Computed values

formula & space group & case & functional & remark & directional harmonic mean hole mass ⟨1/m$_h$*⟩⁻¹ [m₀] \\
\hline
cesium bismuth telluride & C2/m & - & GGA-PBEsol & - & 0.111 \\
Tl2O & R-3m & - & r2SCAN+D3(BJ) & doubtful & 0.450 \\
LaNaTl$_2$F$_6$ & I4/m & - & DFT-LDA & doubtful & 2.409 \\
C$_7$H$_3$F$_2$N & P2$_1$/m & 2 GPa & HSE06+D3(BJ) & doubtful & 2.363 \\